Calculated properties

Within ωB97M-V//r2SCAN+rVV10 with a CCSD(T) cluster correction, the reaction O-GaMe2* → O-Ga(CH2)* + CH4 (hydrogen transfer between ligands; following O-H* + GaMe3 → O-GaMe2* + CH4; the grafted Ga is bonded to one O and one OH of the surface) on hydroxylated α-cristobalite SiO2(101) with 4.9 single silanols per nm² (1.63 nm² surface cell) (remark: not checked against measurements; a lower path may exist; other bonds change too) is found to have an activation energy of the reverse reaction starting from the adsorbed products of 4.46 eV.